| Compound | System | Method | Remark | Core-level O 1s binding-energy shift (relative to its element's mean in the defect-free film) [eV] |
|---|---|---|---|---|
| amorphous InGaZnO4 of low density (5.24 g/cm³) | O atom (of a hydroxyl; neighbours Ga at 1.93 Å (which has 3 O), In at 2.09 Å (5 O), In at 2.62 Å (6 O); H at 1.012 Å; 1.01 Å from the defect) at interstitial H (charge -1; as a hydroxyl; nearest metals Ga at 2.5 Å, In at 2.6 Å, In at 2.8 Å, In at 2.8 Å and In at 3.1 Å) | LAK ΔSCF on r²SCAN geometries | a learned potential made the glass; metals trap two of the electrons, and in HSE06 such forms are almost never as stable as charge +1; without the cell's charged background, about 0.2 eV higher per unit of positive charge | 1.25 |